Formula & Space group & Theory & Result & experiment \\
\hline
Pt & Fm-3m & PBEsol & highest Gamma-point phonon wavenumber of the calculated cell 196.1 cm⁻¹ & - \\
NaCl-type CaSe & - & PBEsol & highest Gamma-point phonon wavenumber of the calculated cell 198.9 cm⁻¹; Poisson's ratio (Hill) 0.228; isotropic aggregate V$_P$ 5.024 km/s; transverse wave speed c$_T$ in a polycrystalline solid 2.984 km/s; θ$_D$^el 334.8 K & - \\
PbAl$_3$ & Pm$\bar{3}$m, #221 & PBEsol & highest Gamma-point phonon wavenumber of the calculated cell 206.7 cm⁻¹ & - \\
AuAg$_3$Mg$_4$ & Im$\bar{3}$m, #229 & EAM (force field) & highest Gamma-point phonon wavenumber of the calculated cell 268.9 cm⁻¹; mixing energy relative to MgAg and MgAu in the Pm$\bar{3}$m structure 3.042 meV/atom & - \\
W & Im-3m & PBEsol & highest Gamma-point phonon wavenumber of the calculated cell 182.2 cm⁻¹; Poisson's ratio (Hill) 0.292; isotropic aggregate V$_P$ 5.261 km/s; transverse wave speed c$_T$ in a polycrystalline solid 2.849 km/s; θ$_D$^el 378.3 K & Poisson's ratio = 0.28 (bulk), longitudinal speed of sound = 5320 m/s (bcc), transverse speed of sound = 2.86 km/s (298 K), Debye temperature = 310 K (approximate value) \\
zinc-blende ZnS & F$\bar{4}$3m, #216 & PBEsol & highest Gamma-point phonon wavenumber of the calculated cell 323.5 cm⁻¹ & - \\
Al$_4$Sb$_3$P & P$\bar{4}$3m, #215 & PBEsol & highest Gamma-point phonon wavenumber of the calculated cell 362.6 cm⁻¹; mixing energy relative to AlP and AlSb in the F$\bar{4}$3m structure 47.34 meV/atom & - \\
Ta & Im-3m & PBEsol & highest Gamma-point phonon wavenumber of the calculated cell 169.1 cm⁻¹; Poisson's ratio (Hill) 0.358; isotropic aggregate V$_P$ 4.146 km/s; transverse wave speed c$_T$ in a polycrystalline solid 1.949 km/s; θ$_D$^el 250.9 K & Poisson's ratio = 0.35 (annealed), longitudinal speed of sound = 4240 m/s (293 K), transverse speed of sound = 2.036 km/s (293 K), Debye temperature = 247 K \\
AlBAs$_2$ & P$\bar{4}$m2, #115 & PBEsol & highest Gamma-point phonon wavenumber of the calculated cell 605.5 cm⁻¹ & - \\
B1 KH & - & PBEsol & highest Gamma-point phonon wavenumber of the calculated cell 659.2 cm⁻¹; Poisson's ratio (Hill) 0.202; isotropic aggregate V$_P$ 4.459 km/s; transverse wave speed c$_T$ in a polycrystalline solid 2.726 km/s; θ$_D$^el 321.5 K & - \\
Sn$_4$Ni$_4$ZrHf$_3$ & P$\bar{4}$3m, #215 & LDA & highest Gamma-point phonon wavenumber of the calculated cell 245.1 cm⁻¹; mixing energy relative to HfNiSn and ZrNiSn in the F$\bar{4}$3m structure -0.014 meV/atom & - \\
ZnO & F-43m & PBEsol & highest Gamma-point phonon wavenumber of the calculated cell 528.4 cm⁻¹ & - \\